At the r2SCAN+rVV10 level, La4PTeS2 (P2/m) shows a 5d-projected electron count per La site in the occupied bands of 2.1, a 4f-projected electron count per La site in the occupied bands of 0.2, a mean energy of the filled lanthanum 4f states measured from the Fermi level of -2.36 eV, a 3p-projected electron count per P site in the occupied bands of 3.8, a mean energy of the filled phosphorus 3p states measured from the Fermi level of -2.62 eV and a 5s-projected electron count per Te site in the occupied bands of 1.5.

According to r2SCAN, Al5Yb7Ge8 (C2/m) has a 5d-projected electron count per Yb site in the occupied bands of 1.9, a mean energy of the filled ytterbium 5d states measured from the Fermi level of -3.69 eV, a 4f-projected electron count per Yb site in the occupied bands of 13.7, a mean energy of the filled ytterbium 4f states measured from the Fermi level of -0.29 eV, a 3p-projected electron count per Al site in the occupied bands of 1.9 and a mean energy of the filled aluminum 3p states measured from the Fermi level of -4.04 eV.

According to r2SCAN, Cu3ScLa2Ge4 (P-4m2) has a 5d-projected electron count per La site in the occupied bands of 2.1, a mean energy of the filled lanthanum 5d states measured from the Fermi level of -2.74 eV, a 4f-projected electron count per La site in the occupied bands of 0.2, a mean energy of the filled lanthanum 4f states measured from the Fermi level of -1.75 eV, a 3d-projected electron count per Sc site in the occupied bands of 1.8 and a mean energy of the filled scandium 3d states measured from the Fermi level of -1.86 eV.

According to r2SCAN, Sc4CSe3 (I4/mmm) has a 3d-projected electron count per Sc site in the occupied bands of 1.9, a mean energy of the filled scandium 3d states measured from the Fermi level of -3.31 eV, a 2p-projected electron count per C site in the occupied bands of 3.5, a mean energy of the filled carbon 2p states measured from the Fermi level of -2.43 eV, a 4p-projected electron count per Se site in the occupied bands of 4.8 and a mean energy of the filled selenium 4p states measured from the Fermi level of -5.05 eV.

At the r2SCAN level, In3Pd2Sc (Pmc21) shows a 5p-projected electron count per In site in the occupied bands of 2.1 and a mean energy of the filled indium 5p states measured from the Fermi level of -3.34 eV.

At the r2SCAN level, L12 trinickel silicide shows a 3d-projected electron count per Ni site in the occupied bands of 8.9, a mean energy of the filled nickel 3d states measured from the Fermi level of -2.19 eV, a 3p-projected electron count per Si site in the occupied bands of 3.0 and a mean energy of the filled silicon 3p states measured from the Fermi level of -5.14 eV.

At the r2SCAN+U level, LiCeIn2Cl6 (C2/m) shows a 3p-projected electron count per Cl site in the occupied bands of 5.5 and an occupied Cl 3p band center relative to the valence band maximum of -3.10 eV.

At the r2SCAN level, Al12CuCo4 (C2/m) shows a 3d-projected electron count per Co site in the occupied bands of 8.1, a mean energy of the filled cobalt 3d states measured from the Fermi level of -2.12 eV, a 3d-projected electron count per Cu site in the occupied bands of 9.7, a mean energy of the filled copper 3d states measured from the Fermi level of -4.06 eV, a 3p-projected electron count per Al site in the occupied bands of 2.2 and a mean energy of the filled aluminum 3p states measured from the Fermi level of -4.42 eV.

At the r2SCAN level, Lu(CO3)(OH) (P212121) shows a 2p-projected electron count per C site in the occupied bands of 1.4, an occupied C 2p band center relative to the valence band maximum of -6.10 eV, a 2p-projected electron count per O site in the occupied bands of 4.8 and an occupied O 2p band center relative to the valence band maximum of -2.91 eV.

At the r2SCAN level, Au3Cu4Ge (P4/mmm) shows a 3d-projected electron count per Cu site in the occupied bands of 9.8, a mean energy of the filled copper 3d states measured from the Fermi level of -2.83 eV, a 5d-projected electron count per Au site in the occupied bands of 9.7, a mean energy of the filled gold 5d states measured from the Fermi level of -4.82 eV, a 4s-projected electron count per Ge site in the occupied bands of 1.7 and a mean energy of the filled germanium 4s states measured from the Fermi level of -8.50 eV.

At the r2SCAN level, CrSr3N3 (P63/m) shows a 3d-projected electron count per Cr site in the occupied bands of 4.5, a mean energy of the filled chromium 3d states measured from the Fermi level of -3.95 eV, a 2p-projected electron count per N site in the occupied bands of 4.4 and a mean energy of the filled nitrogen 2p states measured from the Fermi level of -3.97 eV.

At the r2SCAN level, RuNa4N3 (Cc) shows a 4d-projected electron count per Ru site in the occupied bands of 6.0, an occupied Ru 4d band center relative to the valence band maximum of -4.30 eV, a 2p-projected electron count per N site in the occupied bands of 4.2 and an occupied N 2p band center relative to the valence band maximum of -3.13 eV.

At the r2SCAN level, ordered Ba0.5Sr1.5Zn (P4mm) shows a 5p-projected electron count per Ba site in the occupied bands of 6.0, a mean energy of the filled barium 5p states measured from the Fermi level of -14.29 eV, a 3d-projected electron count per Zn site in the occupied bands of 10 and a mean energy of the filled zinc 3d states measured from the Fermi level of -7.10 eV.

At the r2SCAN+rVV10 level, C7H12Cl3CuNO (P-1) shows a 2p-projected electron count per C site in the occupied bands of 2.8, an occupied C 2p band center relative to the valence band maximum of -4.86 eV, a 2p-projected electron count per O site in the occupied bands of 5.0, an occupied O 2p band center relative to the valence band maximum of -5.24 eV, a 3p-projected electron count per Cl site in the occupied bands of 5.6 and an occupied Cl 3p band center relative to the valence band maximum of -1.65 eV.

According to r2SCAN+rVV10, C13H20Br2O5 (P1) has a 2p-projected electron count per C site in the occupied bands of 2.7, an occupied C 2p band center relative to the valence band maximum of -4.84 eV, a 1s-projected electron count per H site in the occupied bands of 0.7, an occupied H 1s band center relative to the valence band maximum of -4.82 eV, a 2p-projected electron count per O site in the occupied bands of 4.5 and an occupied O 2p band center relative to the valence band maximum of -3.42 eV.

According to r2SCAN, Hf7S12 (P-1) has a 5d-projected electron count per Hf site in the occupied bands of 2.8, a 3p-projected electron count per S site in the occupied bands of 4.6 and a mean energy of the filled sulfur 3p states measured from the Fermi level of -4.34 eV.